According to RPBE on r2SCAN geometries, Re at the Rh position (ReRh) in rhodium silicide in Pnma (remark: not checked against measurements) has a Re impurity formation energy, referenced to bulk Re and bulk Rh of 1.58 eV.